Simulation summary

At the HSE06 on r²SCAN geometries level, an O atom (bonded to 1 In and 3 Zn; 2.70 Å from the defect) at interstitial H (charge +1; as a hydroxyl; nearest metals Zn at 2.2 Å, Zn at 2.4 Å, Zn at 2.4 Å, Zn at 2.7 Å and In at 2.7 Å) in amorphous indium-zinc oxide (1:5 In:Zn) (remark: such values missed their lab check; a learned potential made the glass; includes a lasting rearrangement of the glass) shows a quadrupole coupling C_Q of ¹⁷O of -3.27 MHz.
According to DFT-PBEsol, the band of the bend of CH bonded to two C and Hf (mixed with the skeletal bend at CH bonded to two C and Hf; the 6th highest in wavenumber of 6 such; 4 modes per cell) at the reacting site after the step HfCp(NMe2)3 → Hf(C5H5)(NMe2)2* + NMe2* on unpassivated Si(100) reconstructed into asymmetric dimers with p(2×2) periodicity (slab model with a cell area of 1.2 nm²) (remark: the product may have lower forms) has a harmonic wavenumber (intensity-weighted mean) of 806 cm-1.